At the PBEsol (partly with r²SCAN force constants) + T-matrix and Boltzmann transport level, Al on In's site in ZnInGaO4 (R3m) (ordered model, neutral, 1e20 defects/cm³) (remark: the same calculation in r2SCAN missed its lab check; the real, disordered material conducts heat much less well) shows an average defect scattering rate of 0.5 THz phonons from the force-constant difference alone of 0.0043 ns⁻¹, an average defect scattering rate of 1 THz phonons from the force-constant difference alone of 0.064 ns⁻¹, an average defect scattering rate of 1.5 THz phonons from the force-constant difference alone of 0.32 ns⁻¹, an average defect scattering rate of 2 THz phonons from the force-constant difference alone of 0.95 ns⁻¹, an average defect scattering rate of 3 THz phonons from the force-constant difference alone of 11 ns⁻¹ and an average defect scattering rate of 4 THz phonons from the force-constant difference alone of 15 ns⁻¹.
According to HSE06 (partly with r²SCAN force constants) + T-matrix and Boltzmann transport, interstitial H in zinc-blende AlAs (F-43m) (charge +1, no free-carrier scattering, 1e20 defects/cm³) (remark: the same calculation in r2SCAN missed its lab check on dopants that give free carriers; the defect's scattering is probably a little low; rough, as an atom is too loosely held to be harmonic) has an average defect scattering rate of 0.5 THz phonons from the force-constant difference alone of 0.099 ns⁻¹, an average defect scattering rate of 1 THz phonons from the force-constant difference alone of 2.6 ns⁻¹, an average defect scattering rate of 1.5 THz phonons from the force-constant difference alone of 44 ns⁻¹, an average defect scattering rate of 2 THz phonons from the force-constant difference alone of 140 ns⁻¹, an average defect scattering rate of 3 THz phonons from the force-constant difference alone of 56 ns⁻¹ and an average defect scattering rate of 4 THz phonons from the force-constant difference alone of 32 ns⁻¹.
At the r²SCAN + T-matrix and Boltzmann transport level, Rh on C's site in C (Fd-3m) (charge +1, no free-carrier scattering, 1e20 defects/cm³) (remark: this method missed its lab check on dopants that give free carriers) shows an average defect scattering rate of 4 THz phonons from the force-constant difference alone of 0.13 ns⁻¹, an average defect scattering rate of 6 THz phonons from the force-constant difference alone of 0.71 ns⁻¹, an average defect scattering rate of 8 THz phonons from the force-constant difference alone of 2.6 ns⁻¹, an average defect scattering rate of 12 THz phonons from the force-constant difference alone of 37 ns⁻¹, an average defect scattering rate of 16 THz phonons from the force-constant difference alone of 150 ns⁻¹ and an average defect scattering rate of 24 THz phonons from the force-constant difference alone of 92 ns⁻¹.
According to r²SCAN + T-matrix and Boltzmann transport, an interstitial oxygen atom (O_i) in zinc blende GeSi (F-43m, no. 216) (ordered model, charge q = 0, n_def = 1×10²⁰ cm⁻³) (remark: this method missed its lab check; the real, disordered material conducts heat much less well; rough, as an atom is too loosely held to be harmonic) has an average defect scattering rate of 0.5 THz phonons from the force-constant difference alone of 0.0020 ns⁻¹, an average defect scattering rate of 1 THz phonons from the force-constant difference alone of 0.080 ns⁻¹, an average defect scattering rate of 1.5 THz phonons from the force-constant difference alone of 85 ns⁻¹, an average defect scattering rate of 2 THz phonons from the force-constant difference alone of 7.8 ns⁻¹, an average defect scattering rate of 3 THz phonons from the force-constant difference alone of 47 ns⁻¹ and an average defect scattering rate of 4 THz phonons from the force-constant difference alone of 29 ns⁻¹.
According to r²SCAN + T-matrix and Boltzmann transport, arsenic on the antimony site (As_Sb) in aluminum antimonide (AlSb) (charge state 0, 1×10²⁰ defects per cm³) (remark: this method missed its lab check) has an average defect scattering rate of 0.5 THz phonons from the force-constant difference alone of 0.0026 ns⁻¹, an average defect scattering rate of 1 THz phonons from the force-constant difference alone of 0.065 ns⁻¹, an average defect scattering rate of 1.5 THz phonons from the force-constant difference alone of 0.93 ns⁻¹, an average defect scattering rate of 2 THz phonons from the force-constant difference alone of 7.5 ns⁻¹ and an average defect scattering rate of 3 THz phonons from the force-constant difference alone of 18 ns⁻¹.
According to r²SCAN + T-matrix and Boltzmann transport, chromium on the gallium site (Cr_Ga) in monoclinic gallium(III) oxide (octahedral Ga site, neutral charge state with 3 unpaired electrons, defect concentration 1×10²⁰ cm⁻³) (remark: this method missed its lab check; leaves out scattering by the defect's spin or reorientation) has an average defect scattering rate of 1.5 THz phonons from the force-constant difference alone of 0.13 ns⁻¹, an average defect scattering rate of 2 THz phonons from the force-constant difference alone of 0.48 ns⁻¹, an average defect scattering rate of 3 THz phonons from the force-constant difference alone of 2.0 ns⁻¹, an average defect scattering rate of 4 THz phonons from the force-constant difference alone of 12 ns⁻¹ and an average defect scattering rate of 6 THz phonons from the force-constant difference alone of 17 ns⁻¹.
At the HSE06 (partly with r²SCAN force constants) + T-matrix and Boltzmann transport level, strontium on the indium site (Sr_In) in cubic indium(III) oxide (In site with S6 symmetry, charge state -1, free-carrier scattering neglected, defect concentration 1 × 10²⁰ cm⁻³) (remark: the same calculation in r2SCAN missed its lab check on dopants that give free carriers; the defect's scattering is probably a little low) shows an average defect scattering rate of 0.5 THz phonons from the force-constant difference alone of 0.0097 ns⁻¹, an average defect scattering rate of 1 THz phonons from the force-constant difference alone of 0.16 ns⁻¹, an average defect scattering rate of 1.5 THz phonons from the force-constant difference alone of 2.7 ns⁻¹, an average defect scattering rate of 2 THz phonons from the force-constant difference alone of 62 ns⁻¹, an average defect scattering rate of 3 THz phonons from the force-constant difference alone of 38 ns⁻¹ and an average defect scattering rate of 4 THz phonons from the force-constant difference alone of 30 ns⁻¹.
At the PBEsol (partly with r²SCAN force constants) + T-matrix and Boltzmann transport level, chlorine on the oxygen site (Cl_O) in bromellite (beryllium oxide) (charge state +1, free-carrier scattering neglected, defect concentration 1 × 10²⁰ cm⁻³) (remark: the same calculation in r2SCAN missed its lab check on dopants that give free carriers; the defect's scattering is probably a little low) shows an average defect scattering rate of 3 THz phonons from the force-constant difference alone of 0.17 ns⁻¹, an average defect scattering rate of 4 THz phonons from the force-constant difference alone of 0.62 ns⁻¹, an average defect scattering rate of 6 THz phonons from the force-constant difference alone of 4.1 ns⁻¹, an average defect scattering rate of 8 THz phonons from the force-constant difference alone of 35 ns⁻¹, an average defect scattering rate of 12 THz phonons from the force-constant difference alone of 61 ns⁻¹ and an average defect scattering rate of 16 THz phonons from the force-constant difference alone of 62 ns⁻¹.
According to r²SCAN + T-matrix and Boltzmann transport, tungsten on the aluminum site (W_Al) in α-aluminum oxide (neutral defect with 3 unpaired electrons, concentration 1 × 10²⁰ cm⁻³) (remark: this method missed its lab check; leaves out scattering by the defect's spin or reorientation) has an average defect scattering rate of 2 THz phonons from the force-constant difference alone of 0.47 ns⁻¹, an average defect scattering rate of 3 THz phonons from the force-constant difference alone of 2.5 ns⁻¹, an average defect scattering rate of 4 THz phonons from the force-constant difference alone of 8.0 ns⁻¹, an average defect scattering rate of 6 THz phonons from the force-constant difference alone of 39 ns⁻¹, an average defect scattering rate of 8 THz phonons from the force-constant difference alone of 63 ns⁻¹ and an average defect scattering rate of 12 THz phonons from the force-constant difference alone of 110 ns⁻¹.
According to PBEsol (partly with r²SCAN force constants) + T-matrix and Boltzmann transport, an interstitial boron atom (B_i) in aluminum nitride (AlN) (charge state +3, free-carrier scattering neglected, defect concentration 1 × 10²⁰ cm⁻³) (remark: the same calculation in r2SCAN missed its lab check on dopants that give free carriers; the defect's scattering is probably a little low; from a small supercell, whose images affect the defect strongly) has an average defect scattering rate of 2 THz phonons from the force-constant difference alone of 0.91 ns⁻¹, an average defect scattering rate of 3 THz phonons from the force-constant difference alone of 6.3 ns⁻¹, an average defect scattering rate of 4 THz phonons from the force-constant difference alone of 36 ns⁻¹, an average defect scattering rate of 6 THz phonons from the force-constant difference alone of 170 ns⁻¹, an average defect scattering rate of 8 THz phonons from the force-constant difference alone of 190 ns⁻¹ and an average defect scattering rate of 12 THz phonons from the force-constant difference alone of 180 ns⁻¹.
According to r²SCAN + T-matrix and Boltzmann transport, Mg on Si's site in diamond cubic Si (Fd-3m) (charge -2, no free-carrier scattering, 1e20 defects/cm³) (remark: this method missed its lab check on dopants that give free carriers) has an average defect scattering rate of 1 THz phonons from the force-constant difference alone of 0.18 ns⁻¹, an average defect scattering rate of 1.5 THz phonons from the force-constant difference alone of 0.97 ns⁻¹, an average defect scattering rate of 2 THz phonons from the force-constant difference alone of 3.7 ns⁻¹, an average defect scattering rate of 3 THz phonons from the force-constant difference alone of 200 ns⁻¹, an average defect scattering rate of 4 THz phonons from the force-constant difference alone of 190 ns⁻¹ and an average defect scattering rate of 6 THz phonons from the force-constant difference alone of 110 ns⁻¹.
At the HSE06 (partly with r²SCAN force constants) + T-matrix and Boltzmann transport level, an interstitial copper atom (Cu_i) in gallium phosphide (GaP) (charge state +1, free-carrier scattering neglected, defect concentration 1 × 10²⁰ cm⁻³) (remark: the same calculation in r2SCAN missed its lab check on dopants that give free carriers; the defect's scattering is probably a little low) shows an average defect scattering rate of 0.5 THz phonons from the force-constant difference alone of 0.0026 ns⁻¹, an average defect scattering rate of 1 THz phonons from the force-constant difference alone of 0.055 ns⁻¹, an average defect scattering rate of 1.5 THz phonons from the force-constant difference alone of 0.45 ns⁻¹, an average defect scattering rate of 2 THz phonons from the force-constant difference alone of 3.2 ns⁻¹ and an average defect scattering rate of 3 THz phonons from the force-constant difference alone of 28 ns⁻¹.
At the PBEsol (partly with r²SCAN force constants) + T-matrix and Boltzmann transport level, zirconium on the boron site (Zr_B) in cubic boron arsenide (F-43m, no. 216) (off-centre Zr configuration, q = +1, n_def = 1 × 10^20 cm^-3, phonon–electron scattering omitted) (remark: the same calculation in r2SCAN missed its lab check on dopants that give free carriers; from a small supercell, whose images affect the defect strongly) shows an average defect scattering rate of 1.5 THz phonons from the force-constant difference alone of 0.88 ns⁻¹, an average defect scattering rate of 2 THz phonons from the force-constant difference alone of 3.2 ns⁻¹, an average defect scattering rate of 3 THz phonons from the force-constant difference alone of 33 ns⁻¹, an average defect scattering rate of 4 THz phonons from the force-constant difference alone of 140 ns⁻¹, an average defect scattering rate of 6 THz phonons from the force-constant difference alone of 84 ns⁻¹ and an average defect scattering rate of 8 THz phonons from the force-constant difference alone of 85 ns⁻¹.
According to r²SCAN + T-matrix and Boltzmann transport, germanium on the carbon site (Ge_C) in 4H-silicon carbide (4H, C(h) site, charge state +2, 2 unpaired electrons, free-carrier scattering neglected, defect concentration 1×10²⁰ cm⁻³) (remark: this method missed its lab check on dopants that give free carriers; the defect's scattering is probably a little low; leaves out scattering by the defect's spin or reorientation; rough, as its electronic state depends on the k-points; the force constants are rough; sensitive to a small gap between the defect's levels) has an average defect scattering rate of 2 THz phonons from the force-constant difference alone of 1.3 ns⁻¹, an average defect scattering rate of 3 THz phonons from the force-constant difference alone of 7.8 ns⁻¹, an average defect scattering rate of 4 THz phonons from the force-constant difference alone of 35 ns⁻¹, an average defect scattering rate of 6 THz phonons from the force-constant difference alone of 190 ns⁻¹, an average defect scattering rate of 8 THz phonons from the force-constant difference alone of 260 ns⁻¹ and an average defect scattering rate of 12 THz phonons from the force-constant difference alone of 120 ns⁻¹.
At the HSE06 (partly with r²SCAN force constants) + T-matrix and Boltzmann transport level, yttrium on the boron site (Y_B) in zinc blende boron phosphide (1 x 10^20 uncharged defects per cm³, yttrium relaxed away from the ideal site) (remark: the same calculation in r2SCAN missed its lab check; from a small supercell, whose images affect the defect strongly) shows an average defect scattering rate of 1.5 THz phonons from the force-constant difference alone of 0.24 ns⁻¹, an average defect scattering rate of 2 THz phonons from the force-constant difference alone of 0.85 ns⁻¹, an average defect scattering rate of 3 THz phonons from the force-constant difference alone of 24 ns⁻¹, an average defect scattering rate of 4 THz phonons from the force-constant difference alone of 35 ns⁻¹, an average defect scattering rate of 6 THz phonons from the force-constant difference alone of 130 ns⁻¹ and an average defect scattering rate of 8 THz phonons from the force-constant difference alone of 150 ns⁻¹.
According to r²SCAN + T-matrix and Boltzmann transport, interstitial Si in diamond-cubic Ge (Fd-3m) (charge +2, no free-carrier scattering, 1e20 defects/cm³) (remark: this method missed its lab check on dopants that give free carriers) has an average defect scattering rate of 0.5 THz phonons from the force-constant difference alone of 0.010 ns⁻¹, an average defect scattering rate of 1 THz phonons from the force-constant difference alone of 0.16 ns⁻¹, an average defect scattering rate of 1.5 THz phonons from the force-constant difference alone of 1.5 ns⁻¹, an average defect scattering rate of 2 THz phonons from the force-constant difference alone of 45 ns⁻¹, an average defect scattering rate of 3 THz phonons from the force-constant difference alone of 35 ns⁻¹ and an average defect scattering rate of 4 THz phonons from the force-constant difference alone of 270 ns⁻¹.
According to r²SCAN + T-matrix and Boltzmann transport, phosphorus on the hafnium site (P_Hf) in monoclinic hafnia (P21/c, no. 14) (off-centre P configuration, q = +1, n_def = 1 × 10^20 cm^-3, phonon–electron scattering omitted) (remark: this method missed its lab check on dopants that give free carriers; the defect's scattering is probably a little low; the host's anharmonic force constants fit less well than usual) has an average defect scattering rate of 1.5 THz phonons from the force-constant difference alone of 27 ns⁻¹, an average defect scattering rate of 2 THz phonons from the force-constant difference alone of 110 ns⁻¹, an average defect scattering rate of 3 THz phonons from the force-constant difference alone of 130 ns⁻¹, an average defect scattering rate of 4 THz phonons from the force-constant difference alone of 120 ns⁻¹, an average defect scattering rate of 6 THz phonons from the force-constant difference alone of 130 ns⁻¹ and an average defect scattering rate of 8 THz phonons from the force-constant difference alone of 180 ns⁻¹.
At the HSE06 (partly with r²SCAN force constants) + T-matrix and Boltzmann transport level, sodium on the silicon site (Na_Si) in β-silicon nitride (P63/m, no. 176) (charge state -3, free-carrier scattering neglected, defect concentration 1 × 10²⁰ cm⁻³) (remark: the same calculation in r2SCAN missed its lab check on dopants that give free carriers; the defect's scattering is probably a little low; this method makes the pure crystal's conductivity far too high) shows an average defect scattering rate of 2 THz phonons from the force-constant difference alone of 4.3 ns⁻¹, an average defect scattering rate of 3 THz phonons from the force-constant difference alone of 85 ns⁻¹, an average defect scattering rate of 4 THz phonons from the force-constant difference alone of 230 ns⁻¹, an average defect scattering rate of 6 THz phonons from the force-constant difference alone of 290 ns⁻¹, an average defect scattering rate of 8 THz phonons from the force-constant difference alone of 220 ns⁻¹ and an average defect scattering rate of 12 THz phonons from the force-constant difference alone of 180 ns⁻¹.
At the r²SCAN + T-matrix and Boltzmann transport level, arsenic on the nitrogen site (As_N) in gallium nitride (GaN) (1 × 10²⁰ cm⁻³ defects in the +1 charge state, 1 unpaired electron each, excluding scattering by free carriers) (remark: this method missed its lab check on dopants that give free carriers; the defect's scattering is probably a little low; leaves out scattering by the defect's spin or reorientation; rough, as its electronic state depends on the k-points; sensitive to a small gap between the defect's levels) shows an average defect scattering rate of 1 THz phonons from the force-constant difference alone of 0.30 ns⁻¹, an average defect scattering rate of 1.5 THz phonons from the force-constant difference alone of 1.6 ns⁻¹, an average defect scattering rate of 2 THz phonons from the force-constant difference alone of 5.9 ns⁻¹, an average defect scattering rate of 3 THz phonons from the force-constant difference alone of 44 ns⁻¹, an average defect scattering rate of 4 THz phonons from the force-constant difference alone of 130 ns⁻¹ and an average defect scattering rate of 6 THz phonons from the force-constant difference alone of 71 ns⁻¹.
At the HSE06 (partly with r²SCAN force constants) + T-matrix and Boltzmann transport level, iron on the boron site (Fe_B) in cubic boron nitride (neutral defect with 5 unpaired electrons, concentration 1 × 10²⁰ cm⁻³) (remark: the same calculation in r2SCAN missed its lab check; leaves out scattering by the defect's spin or reorientation) shows an average defect scattering rate of 3 THz phonons from the force-constant difference alone of 0.16 ns⁻¹, an average defect scattering rate of 4 THz phonons from the force-constant difference alone of 0.54 ns⁻¹, an average defect scattering rate of 6 THz phonons from the force-constant difference alone of 3.3 ns⁻¹, an average defect scattering rate of 8 THz phonons from the force-constant difference alone of 15 ns⁻¹, an average defect scattering rate of 12 THz phonons from the force-constant difference alone of 190 ns⁻¹ and an average defect scattering rate of 16 THz phonons from the force-constant difference alone of 130 ns⁻¹.
At the PBEsol (partly with r²SCAN force constants) + T-matrix and Boltzmann transport level, Zn on Ga's site in zinc-blende GaAs (F-43m) (charge -1, no free-carrier scattering, 1e20 defects/cm³) (remark: the same calculation in r2SCAN missed its lab check on dopants that give free carriers; the defect's scattering is probably a little low; the change in the bonds probably reaches beyond the atoms calculated) shows an average defect scattering rate of 0.5 THz phonons from the force-constant difference alone of 0.0037 ns⁻¹, an average defect scattering rate of 1 THz phonons from the force-constant difference alone of 0.080 ns⁻¹, an average defect scattering rate of 1.5 THz phonons from the force-constant difference alone of 1.1 ns⁻¹, an average defect scattering rate of 2 THz phonons from the force-constant difference alone of 9.3 ns⁻¹, an average defect scattering rate of 3 THz phonons from the force-constant difference alone of 16 ns⁻¹ and an average defect scattering rate of 4 THz phonons from the force-constant difference alone of 0.62 ns⁻¹.
At the HSE06 (partly with r²SCAN force constants) + T-matrix and Boltzmann transport level, zinc on the tin site (Zn_Sn) in rutile tin dioxide (P42/mnm, no. 136) (charge state -2, free-carrier scattering neglected, defect concentration 1 × 10²⁰ cm⁻³) (remark: the same calculation in r2SCAN missed its lab check on dopants that give free carriers; the defect's scattering is probably a little low; the change in the bonds probably reaches beyond the atoms calculated) shows an average defect scattering rate of 1.5 THz phonons from the force-constant difference alone of 0.75 ns⁻¹, an average defect scattering rate of 2 THz phonons from the force-constant difference alone of 3.4 ns⁻¹, an average defect scattering rate of 3 THz phonons from the force-constant difference alone of 66 ns⁻¹, an average defect scattering rate of 4 THz phonons from the force-constant difference alone of 71 ns⁻¹, an average defect scattering rate of 6 THz phonons from the force-constant difference alone of 87 ns⁻¹ and an average defect scattering rate of 8 THz phonons from the force-constant difference alone of 85 ns⁻¹.
At the r²SCAN + T-matrix and Boltzmann transport level, boron on the indium site (B_In) in indium arsenide (InAs) (charge state 0, 1×10²⁰ defects per cm³) (remark: this method missed its lab check; the host's gap nearly or wholly closes in this functional) shows an average defect scattering rate of 0.5 THz phonons from the force-constant difference alone of 0.072 ns⁻¹, an average defect scattering rate of 1 THz phonons from the force-constant difference alone of 2.6 ns⁻¹, an average defect scattering rate of 1.5 THz phonons from the force-constant difference alone of 32 ns⁻¹ and an average defect scattering rate of 2 THz phonons from the force-constant difference alone of 73 ns⁻¹.
According to HSE06 (partly with r²SCAN force constants) + T-matrix and Boltzmann transport, Si on Zn's site in wurtzite ZnO (P63mc) (charge +2, no free-carrier scattering, 1e20 defects/cm³) (remark: the same calculation in r2SCAN missed its lab check on dopants that give free carriers; the defect's scattering is probably a little low) has an average defect scattering rate of 1.5 THz phonons from the force-constant difference alone of 1.3 ns⁻¹, an average defect scattering rate of 2 THz phonons from the force-constant difference alone of 4.7 ns⁻¹, an average defect scattering rate of 3 THz phonons from the force-constant difference alone of 72 ns⁻¹ and an average defect scattering rate of 4 THz phonons from the force-constant difference alone of 87 ns⁻¹.
At the HSE06 (partly with r²SCAN force constants) + T-matrix and Boltzmann transport level, interstitial N in MgO (Fm-3m) (charge -1, no free-carrier scattering, 1e20 defects/cm³) (remark: the same calculation in r2SCAN missed its lab check on dopants that give free carriers; the defect's scattering is probably a little low) shows an average defect scattering rate of 2 THz phonons from the force-constant difference alone of 6.7 ns⁻¹, an average defect scattering rate of 3 THz phonons from the force-constant difference alone of 38 ns⁻¹, an average defect scattering rate of 4 THz phonons from the force-constant difference alone of 95 ns⁻¹, an average defect scattering rate of 6 THz phonons from the force-constant difference alone of 200 ns⁻¹, an average defect scattering rate of 8 THz phonons from the force-constant difference alone of 190 ns⁻¹ and an average defect scattering rate of 12 THz phonons from the force-constant difference alone of 220 ns⁻¹.
According to PBEsol (partly with r²SCAN force constants) + T-matrix and Boltzmann transport, Sn on P's site in zinc-blende InP (F-43m) (charge -1, no free-carrier scattering, 1e20 defects/cm³) (remark: the same calculation in r2SCAN missed its lab check on dopants that give free carriers; the defect's scattering is probably a little low) has an average defect scattering rate of 0.5 THz phonons from the force-constant difference alone of 0.034 ns⁻¹, an average defect scattering rate of 1 THz phonons from the force-constant difference alone of 1.1 ns⁻¹, an average defect scattering rate of 1.5 THz phonons from the force-constant difference alone of 58 ns⁻¹, an average defect scattering rate of 2 THz phonons from the force-constant difference alone of 51 ns⁻¹ and an average defect scattering rate of 3 THz phonons from the force-constant difference alone of 1.9 ns⁻¹.
According to HSE06 (partly with r²SCAN force constants) + T-matrix and Boltzmann transport, Sb on In's site in wurtzite InN (P63mc) (charge +2, no free-carrier scattering, 1e20 defects/cm³) (remark: the same calculation in r2SCAN missed its lab check on dopants that give free carriers; the defect's scattering is probably a little low) has an average defect scattering rate of 0.5 THz phonons from the force-constant difference alone of 0.0051 ns⁻¹, an average defect scattering rate of 1 THz phonons from the force-constant difference alone of 0.087 ns⁻¹, an average defect scattering rate of 1.5 THz phonons from the force-constant difference alone of 0.48 ns⁻¹, an average defect scattering rate of 2 THz phonons from the force-constant difference alone of 1.8 ns⁻¹, an average defect scattering rate of 3 THz phonons from the force-constant difference alone of 20 ns⁻¹ and an average defect scattering rate of 4 THz phonons from the force-constant difference alone of 29 ns⁻¹.